ZrNiSi (No. 62) by r2SCAN meta-GGA => plasma energy ħω_p 1.19 eV, r.m.s. Fermi speed 2.44 ×10⁵ m/s, resistivity–mean free path product (ρλ) 93.9 ×10⁻¹⁶ Ω m², lowest Drude plasma frequency 1.03 eV, maximum plasma energy ħω_p 1.31 eV, resistivity scaling figure of merit ρλ for the best axis 76.4 ×10⁻¹⁶ Ω m²
HoCoSi<sub>2</sub> (No. 63) by r2SCAN meta-GGA => plasma energy ħω_p 4.73 eV, r.m.s. Fermi speed 5.62 ×10⁵ m/s, resistivity–mean free path product (ρλ) 12.7 ×10⁻¹⁶ Ω m², lowest Drude plasma frequency 2.74 eV, maximum plasma energy ħω_p 5.85 eV, resistivity scaling figure of merit ρλ for the best axis 8.52 ×10⁻¹⁶ Ω m²
DyFe2SiC (Cmcm) by r2SCAN meta-GGA => plasma energy ħω_p 2.22 eV, r.m.s. Fermi speed 2.75 ×10⁵ m/s, resistivity–mean free path product (ρλ) 30.1 ×10⁻¹⁶ Ω m², lowest Drude plasma frequency 1.82 eV, maximum plasma energy ħω_p 2.45 eV, resistivity scaling figure of merit ρλ for the best axis 26.1 ×10⁻¹⁶ Ω m²
GdNpRu2 (P4/mmm) by r2SCAN meta-GGA => plasma energy ħω_p 4.75 eV, r.m.s. Fermi speed 4.55 ×10⁵ m/s, resistivity–mean free path product (ρλ) 11.3 ×10⁻¹⁶ Ω m², lowest Drude plasma frequency 4.34 eV, maximum plasma energy ħω_p 4.94 eV, resistivity scaling figure of merit ρλ for the best axis 10.6 ×10⁻¹⁶ Ω m²
Ca<sub>2</sub>IrCu<sub>3</sub> (No. 166) by r2SCAN meta-GGA => plasma energy ħω_p 3.80 eV, r.m.s. Fermi speed 5.37 ×10⁵ m/s, resistivity–mean free path product (ρλ) 19.0 ×10⁻¹⁶ Ω m², lowest Drude plasma frequency 3.64 eV, maximum plasma energy ħω_p 4.10 eV, resistivity scaling figure of merit ρλ for the best axis 16.5 ×10⁻¹⁶ Ω m²
ScTa2Ru2 (Cmcm) by r2SCAN meta-GGA => plasma energy ħω_p 3.42 eV, r.m.s. Fermi speed 4.61 ×10⁵ m/s, resistivity–mean free path product (ρλ) 21.4 ×10⁻¹⁶ Ω m², lowest Drude plasma frequency 2.54 eV, maximum plasma energy ħω_p 4.10 eV, resistivity scaling figure of merit ρλ for the best axis 15.9 ×10⁻¹⁶ Ω m²
LaY3Se4 (Pm-3m) by r2SCAN+rVV10 => plasma energy ħω_p 5.88 eV, r.m.s. Fermi speed 7.77 ×10⁵ m/s, resistivity–mean free path product (ρλ) 11.8 ×10⁻¹⁶ Ω m²
CoNiIr (No. 12) by r2SCAN meta-GGA => plasma energy ħω_p 5.38 eV, r.m.s. Fermi speed 3.74 ×10⁵ m/s, resistivity–mean free path product (ρλ) 7.78 ×10⁻¹⁶ Ω m², lowest Drude plasma frequency 4.57 eV, maximum plasma energy ħω_p 6.55 eV, resistivity scaling figure of merit ρλ for the best axis 5.24 ×10⁻¹⁶ Ω m²